a Si vacancy near the interface of Al2O3 on Si(001), 4.6 Å into the Si from interface 2, the lower (001) face of Si against Al2O3, at a site bonded to 4 Si, Fermi level at the VBM of Si, against Si | HISS (remark: one site in one model; a nearby site is lower; a lower state of another sort isn't counted; not converged with the cell's size; not checked against measurements) | ΔE_f, charge state -2: 6.42 eV
atomic H adsorbed on Al-terminated γ-TiAl(110) precovered with 7.3 I per nm², slab cell with a surface area of 1.37 nm² | r2SCAN+rVV10//rev-vdW-DF2 (remark: the same calculation in rev-vdW-DF2 missed its lab check on clean surfaces; the surface itself rearranges; the layer rearranges into a lower form than its reference; an adsorbed state may be short-lived; the search may have missed a lower arrangement of the layer; may include a further rebuilding of the surface; the slab's lower magnetic state isn't used) | formation energy relative to H2(g): -1.09 eV | ΔE_ads relative to the clean surface (positive = weaker adsorption): -0.46 eV
Ni(CH2CHCH)Cp adsorbed on Al-terminated NiAl(100) | optB88-vdW//rev-vdW-DF2 (remark: the same calculation in rev-vdW-DF2 missed its lab check) | formation energy E_f with respect to solid nickel and gaseous CH4 and H2: 6.14 eV
Cl on O's site in amorphous In-Zn oxide (In:Zn = 5:1), mean over sites, Fermi level at the conduction band minimum, against ½Cl2 and ½O2 | HISS (remark: a learned potential made the glass; not checked against measurements; some sites trap no further electrons) | ΔE_f (charge +1): 1.08 eV
In-on-Hf substitutional defect near the amorphous HfO2/amorphous InGaZn4O7 heterointerface, d = 2.6 Å from interface 1 (a-HfO2 side), 7-coordinated by O, E_F = E_V of a-InGaZn4O7, reservoirs tetragonal In and hcp Hf | HSE06 hybrid DFT (remark: one site in one model; includes a wider rearrangement of the stack; a hybrid's energy for a metal is a doubtful reference; not checked against measurements) | ΔE_f, charge state -1: 9.08 eV
cyclo[CH2CH2CHCHCH]* on Si/Ti-terminated Ti5Si3(0001) | RPBE//rev-vdW-DF2 (remark: the same calculation in rev-vdW-DF2 missed its lab check; the program warned about an electronic state) | formation energy (reference species: CH4(g), H2(g)): 5.30 eV
CCCC(CF)O on Al/Cu-terminated η2-CuAl(001) (axis setting b < c < a) | rev-vdW-DF2 (remark: this method missed its lab check; the surface itself rearranges) | formation energy relative to CH4(g), H2O(g), HF(g) and H2(g): 9.03 eV
interstitial oxygen close to the interface between SiO2 and GaN(1-100), 0.5 Å into the amorphous SiO2 from interface 1, bonded to 2 Si at charge 0, Fermi level at the VBM of GaN, against O2 molecules | HISS (remark: one site in one model; the defect moves or rebonds away from this site; not checked against measurements) | ΔE_f, charge state 0: -1.71 eV
OH adsorbed on Mo(110) precovered with 4.5 N(CH3)2 per nm², 1.12 nm² cell | rev-vdW-DF2 (remark: this method missed its lab check on clean surfaces) | formation energy (reference species: H2O(g), H2(g)): -1.03 eV | ΔE_ads relative to the clean surface (positive = weaker adsorption): 0.38 eV
SiH2Cl adsorbed on Ru/Si-terminated CsCl-type RuSi(110) precovered with 7.2 Cl per nm², 0.97 nm² cell | optB88-vdW//rev-vdW-DF2 (remark: the same calculation in rev-vdW-DF2 missed its lab check on clean surfaces) | E_f [SiH4(g)/HCl(g)/H2(g) reference]: -1.64 eV | ΔE_ads relative to the clean surface (positive = weaker adsorption): 0.49 eV
Pt(cyclo[CCHCHCHCH])(CH3)3/Pt(111) | r2SCAN+rVV10//rev-vdW-DF2 (remark: the same calculation in rev-vdW-DF2 missed its lab check; an adsorbate's ring lies on the surface, and has nearly left its metal; a pose with a barely broken bond is lower; some starts fell apart, so it may be short-lived) | formation energy E_f with respect to solid platinum and gaseous CH4 and H2: 7.28 eV
substitutional Cl at the O site in a-InGaZnO with In:Ga:Zn = 2:1:2, on the oxygen site formerly bound to zinc at 1.88 Å, gallium at 2.07 Å and indium at 2.16 and 2.34 Å, Fermi energy at the conduction band edge, with respect to ½Cl2 and ½O2 | HISS (remark: a learned potential made the glass; not checked against measurements; one site in one model; includes a lasting rearrangement of the glass) | ΔE_f (charge +1): 2.09 eV
SiH2I on Si-precovered (13.7 nm⁻²), Si-terminated NbSi2(10-12), slab cell with a surface area of 1.53 nm² | r2SCAN+rVV10//rev-vdW-DF2 (remark: the same calculation in rev-vdW-DF2 missed its lab check on clean surfaces; the layer has a lower arrangement that the search missed) | E_f [SiH4(g)/HI(g)/H2(g) reference]: -1.69 eV
nickel silicide (NiSi2) in Fm-3m, neutral silicon monovacancy (V_Si) | PBEsol on r2SCAN geometries (remark: not checked against measurements) | formation energy referenced to bulk Si: 0.71 eV
an O vacancy holding one H in amorphous In-Sc oxide (In:Sc = 5:1), mean over sites, Fermi level at the conduction band minimum, against ½O2 and ½H2 | DD-PBE0 (remark: a learned potential made the glass; not checked against measurements) | ΔE_f (charge +1): 3.49 eV
Al(C2H5)(acac) adsorbed on Al/Cu-terminated θ-CuAl2(101), acac: acetylacetonate | rev-vdW-DF2 (remark: this method missed its lab check) | formation energy relative to Al(s), CH4(g), H2O(g) and H2(g): 3.52 eV